{"compound": "hydroxylated monoclinic HfO₂(-111) with terminal and bridging OH densities of 2.3 and 2.3 nm⁻² respectively", "system": "band of the O-H stretch of OH bonded to Hf (one mode per cell) at the reacting site before the step O-H* + InMe3 → O-InMe2* + CH4, lateral cell size 1.3 nm²", "method": "PBEsol", "remark": "such values missed their lab check in r2SCAN+rVV10", "ω_harm [1/cm]": 3704}
{"compound": "clean (110) surface of molybdenum", "system": "band of the umbrella of CH3 bonded to three Mo (mixed with the antisymmetric deformation of CH3 bonded to three Mo; one mode per cell) at the reacting site after the step GaMe3 → GaMe2* + Me*, lateral cell size 1.1 nm²", "method": "PBEsol", "remark": "such values missed their lab check in r2SCAN+rVV10; the product may have lower forms", "ω_harm [1/cm]": 1174}
{"compound": "rhombohedral LaAlO3", "space_group": "R-3c", "system": "N on O's site next to a vacancy of La, charge +1, C1 symmetry, local vibrational mode: the highest of 2 found about its light atoms", "method": "PBEsol at r2SCAN's lattice", "remark": "its lab check passed, but had no case like this", "harmonic vibrational wavenumber [1/cm]": 1041}
{"compound": "hydroxylated α-Al₂O₃(1-102) surface with 4.1 terminal and 4.1 bridging OH groups per nm²", "system": "band of the O-H stretch of hydrogen-bonded OH bonded to three Al (3 modes per cell) at the reacting site before the step O-H* + SiMe3(NMe2) → O-SiMe3* + HNMe2, lateral cell size 1.2 nm²", "method": "rev-vdW-DF2", "remark": "such values missed their lab check in r2SCAN+rVV10", "mean harmonic wavenumber weighted by IR intensity [1/cm]": 2674}
{"compound": "bixbyite In₂O₃", "space_group": "Ia-3", "system": "complex formed by substitutional N on the O site and substitutional Ti on the In site, charge +3, C1 symmetry, further mode above the host's phonon bands: the highest of 2, largest on an O with 4 In as neighbours", "method": "r2SCAN", "harmonic vibrational wavenumber [1/cm]": 648}
{"compound": "otherwise H-terminated Si(110)", "system": "band of the Ge-Si stretch of SiH3 bonded to Ge (one mode per cell) at the reacting site after the step SiH4(g) → SiH3* + H* (at two bonded surface atoms (bare Ge and bare Ge)), lateral cell size 1.3 nm²", "method": "rev-vdW-DF2", "remark": "the product may have lower forms", "ω_harm [1/cm]": 327}
{"compound": "bare Ru(0001)", "system": "loss peak (mostly the antisymmetric deformation of CH3 bonded to N) in the infrared difference spectrum (after less before, reacting groups only, field normal to the surface, 20 cm-1 line width) of the step NMe2* → MeN=CH2* + H* (earlier: NMe2 is adsorbed alone), 1.0 nm² cell", "method": "r2SCAN+rVV10", "remark": "such values missed their lab check in r2SCAN+rVV10; the product may have lower forms", "ω_harm [1/cm]": 1491}
{"compound": "2×1 reconstruction of clean Si₀.₂₅Ge₀.₇₅(001)", "system": "gain peak (mostly the Si-H stretch of SiH bonded to two Ge and Si) in the infrared difference spectrum (after less before, reacting groups only, field normal to the surface, 20 cm-1 line width) of the step AsH3(g) → AsH2* + H* (at the two atoms of one dimer (bare Si and bare Si)), lateral cell size 2.5 nm²", "method": "r2SCAN+rVV10", "remark": "the product may have lower forms", "ω_harm [1/cm]": 2159}
{"compound": "bare Rh(111)", "system": "band of the antisymmetric Rh-N stretch of NH2 bonded to two Rh (2 modes per cell) at the reacting site after the step N2H4 → NH2* + NH2* (N2H4 dissociates at its N-N bond), 1.0 nm² cell", "method": "PBEsol", "remark": "such values missed their lab check in r2SCAN+rVV10; the product may have lower forms", "mean harmonic wavenumber weighted by IR intensity [1/cm]": 374}
{"compound": "cubic InP", "space_group": "F-43m", "system": "complex formed by antisite P on the In sublattice and a H interstitial, charge +1, C3v symmetry, local vibrational mode: the highest of 9 found about its light atoms, mainly a stretch of P-H", "method": "r2SCAN", "remark": "further local modes may be missing", "harmonic vibrational wavenumber [1/cm]": 2335, "harmonic vibrational frequency (64-site supercell, single k-point) [1/cm]": 2324, "wavenumber ν̃ in the harmonic approximation for ²H on the defect's H site [1/cm]": 1674}
{"compound": "α-quartz SiO₂(10-10) surface with 7.6 vicinal silanols/nm²", "system": "band of the O-H stretch of hydrogen-bonded OH bonded to Hf and Si (the lower in wavenumber of 2 such; one mode per cell) at the reacting site after the step O-H* + HfCl4 → O-HfCl3* + HCl, lateral cell size 1.3 nm²", "method": "r2SCAN+rVV10", "remark": "such values missed their lab check in r2SCAN+rVV10; the product may have lower forms", "ω_harm [1/cm]": 3365, "vibrational wavenumber in the harmonic approximation with hydrogen exchanged for deuterium [1/cm]": 2453}
{"compound": "zinc blende CSi", "system": "complex formed by antisite C on the Si sublattice and a H interstitial, 3C polytype, charge 0, C3v symmetry, local vibrational mode: the highest of 5, mainly a stretch of C-H", "method": "HSE06 at r2SCAN's lattice", "remark": "rough, as the stretch pulls hard on its neighbours", "harmonic vibrational wavenumber [1/cm]": 2942}
{"compound": "pristine amorphous InGaZnO₄", "system": "band of the umbrella of CH3 bonded to Ga (one mode per cell) at the reacting site before the step AlMe2* → AlMe* + Me* (earlier: AlMe3 monomer dissociates at its bond to Me), lateral cell size 1.2 nm²", "method": "rev-vdW-DF2", "remark": "such values missed their lab check in r2SCAN+rVV10; one small patch, and a learned potential made the glass", "ω_harm [1/cm]": 1190}
{"compound": "wurtzite ZnO", "space_group": "P63mc", "system": "N on O's site next to N on O's site, charge -1, Cs symmetry, local vibrational mode: the highest of 3, shared by the defect's N and N", "method": "RPBE at r2SCAN's lattice", "remark": "its lab check passed, but had no case like this; may lie within the host's longitudinal optical band", "harmonic vibrational wavenumber [1/cm]": 613}
{"compound": "otherwise H-terminated Ge(110)", "system": "band of the scissor of BH2 bonded to two Ge (one mode per cell) at the reacting site after the step B2H6(g) → BH3* + BH3(g) (at two bonded surface atoms (bare Ge and bare Ge)), lateral cell size 1.4 nm²", "method": "PBEsol", "remark": "the product may have lower forms", "ω_harm [1/cm]": 1005}
{"compound": "NH₂/NH-terminated β-Si₃N₄(0001) (6.0 NH₂ nm⁻², 6.0 NH nm⁻²)", "system": "band of the antisymmetric N-H stretch of NH2 bonded to Si (one mode per cell) at the reacting site before the step N-H* + N-Hf(NH2)3* → (N)2Hf(NH2)2* + NH3 (earlier: HfCl4 binds at N-H and loses Cl as HCl, then NH3 replaces the grafted group's Cl with NH2, releasing HCl (three times)), lateral cell size 1.5 nm²", "method": "PBEsol", "remark": "such values missed their lab check in r2SCAN+rVV10", "ω_harm [1/cm]": 3495}
{"compound": "rock salt MgO", "system": "complex formed by substitutional N on the O site and substitutional N on the O site, charge +3, C2v symmetry, local vibrational mode: the 2nd highest of 2, an asymmetric Mg-N-Mg stretch", "method": "r2SCAN", "remark": "its lab check passed, but had no case like this", "harmonic vibrational wavenumber [1/cm]": 776, "harmonic LVM frequency (defect nitrogen pair as ¹⁵N¹⁵N instead of ¹⁴N¹⁴N) [1/cm]": 766}
{"compound": "zinc blende AsGa", "space_group": "F-43m", "system": "complex formed by substitutional B on the Ga site and substitutional Mg on the Ga site, charge -1, Cs symmetry, local vibrational mode: the highest of 6", "method": "PBEsol at r2SCAN's lattice", "harmonic vibrational frequency (64-site supercell, single k-point) [1/cm]": 542}
{"compound": "mixed adlayer of H₂S, SH and H on sphalerite-structure ZnS(110), formed by adsorbing one molecule per top-layer Zn and dissociating a third of the molecules", "system": "band of the rock of SH2 bonded to Zn (the lower in wavenumber of 2 such; 2 modes per cell) at the reacting site after the step S-H* + MoO2Cl2 → S-MoO2Cl* + HCl, lateral cell size 1.2 nm²", "method": "rev-vdW-DF2", "remark": "the product may have lower forms", "mean harmonic wavenumber weighted by IR intensity [1/cm]": 582}
{"compound": "α-BeO", "system": "complex formed by a H interstitial and a H interstitial, charge 0, C3v symmetry, local vibrational mode: the 3rd highest of 3, mainly a rattling of the whole H2 molecule", "method": "r2SCAN", "harmonic vibrational wavenumber [1/cm]": 1199}
{"compound": "CuAu-I ordered As₂GaIn", "system": "complex formed by substitutional Si on the In site and substitutional Zn on the Ga site, In and Ga in alternate (001) planes (the real alloy is mostly random), charge 0, C1 symmetry, local vibrational mode: the 3rd highest of 3", "method": "HSE06 at r2SCAN's lattice", "harmonic vibrational frequency (64-site supercell, single k-point) [1/cm]": 357}
{"compound": "Ir(111), with a quarter layer of O in fcc hollows (2×2)", "system": "band of the bend of CH bonded to two C and Ir (mixed with the C-C stretch of CH bonded to two C and Ir; the 3rd highest in wavenumber of 6 such; 2 modes per cell) at the reacting site after the step RuCp2 → Ru(C5H5)* + C5H5*, 1.0 nm² cell", "method": "rev-vdW-DF2", "remark": "such values missed their lab check in r2SCAN+rVV10; the product may have lower forms", "mean harmonic wavenumber weighted by IR intensity [1/cm]": 1230}
{"compound": "bare Ag(111)", "system": "band of the antisymmetric C-H stretch of CH3 bonded to N (4 modes per cell) at the reacting site after the step SiMe3(NMe2) → SiMe3* + NMe2*, 1.2 nm² cell", "method": "r2SCAN+rVV10", "remark": "such values missed their lab check in r2SCAN+rVV10; the product may have lower forms", "mean harmonic wavenumber weighted by IR intensity [1/cm]": 2971, "anharmonicity-corrected wavenumber (Morse model) [1/cm]": 2830, "vibrational wavenumber in the harmonic approximation with hydrogen exchanged for deuterium [1/cm]": 2201}
{"compound": "wurtzite GaN", "space_group": "P63mc", "system": "B on Ga's site next to interstitial Be, charge +2, Cs symmetry, local vibrational mode: the 10th highest of 13, in a phonon gap", "method": "r2SCAN", "remark": "its lab check passed, but had no case like this", "harmonic vibrational wavenumber [1/cm]": 421, "ω_harm (defect B: ¹¹B → ¹⁰B) [1/cm]": 422}
{"compound": "hexagonal La₂O₃", "space_group": "P-3m1", "system": "complex formed by substitutional Al on the La site and a H interstitial, charge +1, C1 but nearly Cs symmetry, local vibrational mode: the 3rd highest of 7, shared by the defect's Al and H", "method": "r2SCAN", "remark": "its lab check passed, but had no case like this", "harmonic vibrational wavenumber [1/cm]": 690, "wavenumber ν̃ in the harmonic approximation for ²H on the defect's H site [1/cm]": 673, "harmonic LVM frequency with one ¹⁶O located 1.79 Å from the defect Al replaced by ¹⁸O [1/cm]": 685}